Computed values

We ran LDA on zinc-blende AlP (+2.25% shear strain between [110] and [001]) and found that its lowest optical phonon at the zone centre (negative if imaginary) is 437.6 cm⁻¹.